compound, symmetry, theory, result
orthorhombic CePdSn, No. 62, r2SCAN, modulus of elasticity in shear 33 GPa; Young's modulus (Y) 86.2 GPa
scheelite strontium tungsten oxide, -, derived from r2SCAN and from AFQMC on cohesion (with the RPA's size correction), AFQMC cohesive energy density 0.4374 eV/Å³